Task: estimate the HSE06 result for Na2AgYCl6 (R-3).
Answer: calculated band gap 5.23 eV

Task: estimate the r²SCAN result for Ca6Y2O9 (P-31m).
Answer: calculated band gap 4.45 eV